First-principles data

We ran GW (G0W0 from HSE06) on a neutral oxygen monovacancy (V(O)) in rhombohedral SrB2MnO6 (R-3) (40-atom supercell) and found that its calculated largest energy gap near the Fermi level is 4.023 eV and its calculated occupied-unoccupied gap is 4.023 eV.
We ran r²SCAN on hexagonal HfRhAs (10-10) (P-62m) (5.7 Å slab) and found that its mean density of states in a window of roughly ±0.2 eV centred on EF is 0.699 states/eV per atom.
We ran r²SCAN on orthorhombic MoRuAl4 (010) (Cmmm) (8.5 Å slab) (remark: doubtful: it includes the strain energy of another functional's geometry) and found that its surface energy is 1.00 J/m^2.
We ran r2SCAN+SOC on selenium replacing sulfur (Se(S)) (next to 1 Mg and 3 Zn) in monoclinic MgZn3S2Te2 (Pm) (on 1 of 8 sublattice sites) and found that its calculated largest energy gap near the Fermi level is 1.145 eV and its calculated occupied-unoccupied gap is 1.145 eV.
We ran GGA-PBEsol on tetragonal FeCo4Al5 (P4/mmm) and found that its minimum optical phonon frequency ω_min at the Γ point (imaginary modes negative) is 111.4 1/cm.
We ran HSE on yttrium replacing tin (Y(Sn)) in stannite Cu2ZnSnS4 (on 1 of 4 sublattice sites) (remark: doubtful: it includes the strain energy of another functional's geometry) and found that its energy of substitution is -2.60 eV.
We ran r²SCAN on a neutral beryllium monovacancy (V(Be)) in tetragonal BeH2 (I-42d) (48-atom supercell) and found that its largest host-atom relaxation distance is 2.456 Å.
When Te substituting for In in In2Si2O7 (C2/m) (1 in 10) is calculated with r²SCAN, the lattice parameter a is 6.731 Å, the b lattice parameter is 8.667 Å, the unit-cell parameter c is 4.680 Å and the relative variation of the volume per atom is 0.876 %.
We ran HSE on tetragonal HfTaSi (100) (P4/nmm) (7.6 Å slab) and found that its mean density of states in a window of roughly ±0.2 eV centred on EF is 0.736 states/eV per atom.
We ran GGA-PBEsol on monoclinic Ti2NiAs (P21/m) and found that its minimum optical phonon frequency ω_min at the Γ point (imaginary modes negative) is 113.6 1/cm.
When tetragonal ZrMoCr2C2 (P4mm) is calculated with GGA-PBEsol, the bulk modulus B is 261 GPa.
We ran MACE-MPA-0 (machine-learned potential) on phosphorus replacing tellurium (P(Te)) (next to 1 Cd, 1 Pb and 4 Sn) in tetragonal Pb2CdSnTe4 (P4mm) (on 1 of 16 sublattice sites) and found that its energy of substitution is 1.28 eV.
When tetragonal CoGe2 (101) (I4/mcm) (9.4 Å slab) is calculated with HSE, the calculated VBM–CBM gap is 0.00 eV. As measured, bulk CoGe2 (phase not stated) has a band gap of 0 eV (metallic, no gap).
When tetragonal Rb2CuAuCl6 (100) (I4/mmm) (7.0 Å slab) is calculated with GGA-PBEsol, the surface energy is 0.14 J/m^2.
We ran HSE12s+SOC on triclinic Ta7Nb7V7C12P2 (P1) (intermediate pair configuration) (remark: doubtful: it includes the strain energy of another functional's geometry) and found that its pair association energy (negative favors association) is 0.029 eV.
When rhombohedral ordered Ga0.75Al0.25N (R3m) is calculated with HSE, the lattice parameter a is 3.157 Å, the unit-cell parameter c is 30.94 Å, the D_calc is 5.450 g/cm3, the average distance from each atom to its closest neighbor is 1.922 Å and the shortest interatomic distance is 1.883 Å.